Calculated properties

crystal; case; theory; nuclear quadrupole coupling constant (NQCC) of gallium-69 [MHz]; Voronoi atomic spin population ρ [electrons]
gallium nitride; defect pair of F at the N position and Fe at the Ga position, charge +2, spin 5/2, about Cs symmetry, nucleus: Ga with 4 N at 1.93 to 1.96 Å, 3.2 Å from the atom with the most spin, mean of 2 alike, the lower in isotropic coupling's size of 2 such; PBEsol on HSE06 geometries; -8.64; 0.016